Simulation summary

| Crystal | Symmetry | Theory | Remark | Ratio of κL in the most conductive direction to that in the least conductive at 300 K (Boltzmann transport, r²SCAN) | r2SCAN BTE phonon thermal conductivity κph in the direction of poorest heat conduction at 300 K [W/m·K] | Directionally averaged lattice thermal conductivity κL at 300 K from the r2SCAN phonon BTE [W/m·K] |
|---|---|---|---|---|---|---|
| orthorhombic Rb₂CuPd₂S₄ | No. 69 | Boltzmann equation in r2SCAN+rVV10 | without scattering by spins | 4.30 | 0.49 | 1.31 |